SnCo3Ge2 (P6/mmm, No. 191), neutral Co(Sn) defect, 36-atom supercell, elemental reference states | AM05 (remark: doubtful: it includes the strain energy of another functional's geometry) | formation energy E_f: 2.40 eV
Ba4SrCa3 (P4/mmm, No. 123), neutral Sr(i) defect, 32-atom supercell, elemental reference states | HSE (remark: doubtful: it includes the strain energy of another functional's geometry) | formation energy E_f: 1.39 eV
Ba8RhPtAg2 (P2/m), neutral Rh interstitial, 24-atom cell, from the pure elements | GGA-PBEsol | formation energy E_f: 0.40 eV
TlCdZrF7 (Cmcm, No. 63), neutral v(Tl) defect, 40-atom supercell, elemental reference states | SevenNet-l3i5 (machine-learned potential) | formation energy E_f: 2.35 eV